First-principles data

## EuY2TaO7 (space group Cmcm)
r2SCAN results
spontaneous magnetization: 0.48 T

## Fe2Co7Ni (space group C2/m)
r2SCAN results
spontaneous magnetization: 2.03 T
spin polarization ratio at the Fermi level: -69 %